* Fe3Ni2 (C2/m): MACE-MPA-0 (machine-learned potential) bulk modulus B 183 GPa [lab value: Fe0.60Ni0.40 (alloy, Fm-3m): bulk modulus 129 GPa (paramagnetic-state modulus)]
* Mg₅Cd (C2/m, no. 12): PET-OMAD-S (machine-learned potential) bulk modulus B 39 GPa
* Cd4TeSe2S (P-42m): SevenNet-l3i5 (machine-learned potential) bulk modulus B 44 GPa
* Cd₈Zn₄SeS₇Te₄ (P1, no. 1): PET-MAD-S 1.6 (machine-learned potential) bulk modulus B 53 GPa
* La₂FeO₂S₂ (C2/m, no. 12): PET-OMat-S (machine-learned potential) bulk modulus B 84 GPa
* CdMgHg₂STe₃ (Pm, no. 6): MACE-MPA-0 (machine-learned potential) bulk modulus B 37 GPa
* Ti₂NbN₃ (C2/m, no. 12): SevenNet-0 (machine-learned potential) bulk modulus B 265 GPa
* ZrNb2 (Fmmm): PET-OMAD-S (machine-learned potential) bulk modulus B 116 GPa
* PbSiC₂ (P3m1, no. 156): r2SCAN bulk modulus B 147 GPa
* In₂AlGaMg₂O₈ (Pm, no. 6): SevenNet-0 (machine-learned potential) bulk modulus B 147 GPa
* CdZnSiS₄ (Imma, no. 74): PBE bulk modulus B 73 GPa
* Nb₃Co₃Ni₅ (Cm, no. 8): MACE-MPA-0 (machine-learned potential) bulk modulus B 224 GPa
* Zr₅TiV₂C₄N₄ (P2/m, no. 10): MACE-MPA-0 (machine-learned potential) bulk modulus B 264 GPa
* Al5PAs3Sb (Cm): PET-OMAD-S (machine-learned potential) bulk modulus B 66 GPa
* Sn₂TiSiO₈ (Immm, no. 71): rigid-ion Morse (force field) bulk modulus B 238 GPa
* MgO (Fm-3m): PBE+D3(BJ) bulk modulus B 155 GPa [lab value: bulk modulus 162.8 GPa (periclase, 298 K, adiabatic, Voigt-Reuss-Hill average)]
* In₄SbAs₂P (P4̄2m, no. 111): LDA bulk modulus B 58 GPa
* SrCuFeO₃ (Amm2, no. 38): MACE-MPA-0 (machine-learned potential) bulk modulus B 83 GPa
* BeSnAs2 (R3m): BLYP+D3(BJ) (remark: doubtful) bulk modulus B 101 GPa
* Sc₃YAl₂N₆ (C2, no. 5): PET-OMat-S+D3(BJ) (machine-learned potential) bulk modulus B 173 GPa
* Ta2Nb2AsP3 (Cm): PBE bulk modulus B 189 GPa
* luzonite-type InGa₃N₄: PBE bulk modulus B 155 GPa
* ThCo2Si2 (I4/mmm): PBEsol bulk modulus B 164 GPa
* Ca₂SnGe (Amm2, no. 38): PET-OMat-S (machine-learned potential) bulk modulus B 40 GPa
* Si3As4 (P-43m): revPBE+D3(BJ) bulk modulus B 68 GPa
* Sn (I4/mmm, no. 139): r2SCAN bulk modulus B 39 GPa [lab value: Sn (I41/amd): bulk modulus 52 GPa (commercial purity)]
* GaP: MACE-MPA-0 (machine-learned potential) bulk modulus B 80 GPa [lab value: bulk modulus 89.3 GPa]
* PtCoOSe (R3m, no. 160): PET-MAD-S 1.6 (machine-learned potential) bulk modulus B 173 GPa
* LaY₂AlO₆ (R3, no. 146): PBEsol bulk modulus B 148 GPa
* SnGeSi₂O₈ (Pm, no. 6): SevenNet-0 (machine-learned potential) bulk modulus B 245 GPa
* chalcopyrite CuInSe₂: PBE bulk modulus B 53 GPa [lab value: bulk modulus 75 GPa]
* Pt₂Pd₂Al₃Zn (Fmm2, no. 42): SevenNet-0 (machine-learned potential) (remark: doubtful) bulk modulus B 158 GPa